compound & method & remark & transition-state energy relative to the separately adsorbed reactants [eV] \\
\hline
reaction SiCH3* + H* → CH4* + Si* on Si/Ti-terminated Ti5Si3(0001) & r²SCAN+rVV10//rev-vdW-DF2 & the same calculation in rev-vdW-DF2 missed its lab check; run without spin, with rev-vdW-DF2's change with spin added; the program warned about an electronic state; a stray imaginary mode, so a lower structure may lie near; a lower path, on which other bonds change too, may exist; a much lower path may exist & 4.12 \\